First-principles data

| formula | case | method | remark | result |
|---|---|---|---|---|
| near-interfacial V_O defect containing 2 added F atoms, a-Al2O3 on a-InGaZn4O7 | 1.9 Å into the amorphous Al2O3 from interface 1 | HSE06 | one site in one model; a lower structure may be missing; not checked against measurements | passivation reaction energy (negative if exothermic) exchanging atoms with F2 molecules (Fermi level at mid-gap of amorphous InGaZn4O7) -4.95 eV; passivation reaction energy (negative if exothermic) from 2 HF, releasing H2 (Fermi level at mid-gap of amorphous InGaZn4O7) 0.86 eV |
| Cu2O(100) with 5.6 bridging OH/nm² (model of native copper oxide) | reaction O-H* + Ru(PhEt)(Et-chd) → O-Ru(Et-chd)(PhEt·H)* (Ru(PhEt)(Et-chd) = (1-ethyl-1,4-cyclohexadiene)(ethylbenzene)ruthenium), 1.43 nm² cell | optB88-vdW//r2SCAN+rVV10 | not checked against measurements | reaction energy (from the separated reactants to the adsorbed products) -0.28 eV |